Calculated properties

Task: estimate the HSE result for neutral Hg on the Cd site (HgCd) (site 4 of 4) in MgCd4Hg3S8 [P3m1] (48-atom cell, from the pure elements) (remark: doubtful: it includes the strain energy of another functional's geometry).
Answer: E_f 1.09 eV

Q: What does GGA-PBEsol give for neutral C at an interstitial site (C(i)) in MnPd8 [I4/mmm] (27-atom cell, Mn-rich)?
A: The E_f is 0.71 eV.

Q: What does SevenNet-0 (machine-learned potential) give for a neutral vacant Rb site (VRb) in Rb2TaSCl5 [I4mm] (36-atom cell, from the pure elements)?
A: The E_f is 3.24 eV.

Q: What does GGA-PBEsol give for neutral He at an interstitial site (He(i)) in MnAu2 [Pnma] (24-atom cell)?
A: The density of electronic states g(E) within roughly 0.4 eV on either side of the Fermi level is 0.511 states/eV per atom, the spin polarisation near the Fermi level is 0.96 %, the net μ_spin per cell is 0.155 μ_B and the largest atomic spin magnetic moment is 3.923 μ_B.